Simulation summary

Compound  Symmetry  System  Method  Result  experiment
wolframite-type GaTaO4  P2/c  Sc interstitial defect (Sc_i)  r2SCAN, against HSE06's band edges  donor depth below E_c 0.38 eV; acceptor charge transition level referenced to the VBM 4.76 eV; ionisation energy of the defect's deepest level with respect to the closer band edge 1.07 eV  -
monoclinic Zr9O2N4  C2/m  -  DFT (r2SCAN)  V/N 15 Å3/atom  -
orthorhombic Cd2ZnS3  Cmc21  -  r2SCAN+rVV10, without spin-orbit coupling, averaged at 300 K, over all directions  average effective mass of holes 1.13 mₑ  -
orthorhombic GaAlN2(1 0 0)  Pna21  -  DFT (r2SCAN)  ionization energy (IE) calculated with a semilocal XC functional 6.16 eV; electron affinity (semilocal DFT) 2.56 eV  -
monoclinic CsGaS3  P21/c  gap: HSE06  the Bethe-Salpeter equation (on r2SCAN's bands)  BSE binding energy of the lowest singlet exciton 1.447 eV; energy separation from S_1 to the first bright excitonic state 593 meV; energy of the first non-dark singlet exciton relative to the lowest singlet 0.000 meV; total oscillator strength per unit volume of the lowest-energy bright exciton 0.11 per nm³; first bright exciton's oscillator strength in its most strongly absorbed polarisation 0.3 per nm³; energy of the lowest singlet exciton relative to the lowest triplet 639.1 meV  -
monoclinic Cd3Se2S  Cc  H interstitial defect (H_i)  the study of a defect in HSE06 (with r2SCAN+rVV10's lattice and size correction)  HSE06 defect formation energy of interstitial hydrogen in the +1 charge state (Fermi level at the VBM, H2 gas reservoir) 0.36 eV  -
BaPd3Si  Imma  (011) surface  r2SCAN+rVV10  WF 3.6 eV  -
orthorhombic Fe2Mo3O12  -  -  r2SCAN+U  formation energy from the elements -1.9 eV/atom  Fe2Mo3O12 (P21/c): formation enthalpy -702 kcal/mol, or -1.79 eV/atom (298 K)
hexagonal Mn5Ge3(0001)  P63/mcm  -  RPBE  RPBE molecular adsorption energy of H2 -0.27 eV  -
monoclinic AgRhS2  P21/m  -  DD-r2SCANH with spin-orbit coupling  DD-r²SCANH direct–fundamental gap difference E_g,dir − E_g 0.32 eV  -
monoclinic CaAgZn  C2/m  -  DFT (r2SCAN)  formation energy from the elements -0.3 eV/atom  -
Lu2Cu2Ag  P4/mbm  -  DFT (r2SCAN)  D_calc 10.23 g cm⁻³; energy above the convex hull of competing phases 27 meV atom⁻¹; cohesive energy per atom 4.12 eV/atom; DOS at E_F 0.82 per eV per atom  -